Calculations on the reaction MoF6 → MoF5* + F* at a full inhibitor layer of (dimethylamino)trimethylsilane (bound by SiMe3(NMe2) + H* → SiC3H9* + C2H7N; 2.8 per nm²), less one molecule per cell, on OH-terminated amorphous SiO₂ (4.1 OH nm⁻²) (1.45 nm² cell) with r²SCAN+rVV10 (remark: not checked against measurements; an unconfirmed saddle; one patch of a glass that a learned potential made; the slab has a lower form) yield a transition-state energy relative to the separated reactants of 0.10 eV and an E_a from the adsorbed state of 0.52 eV.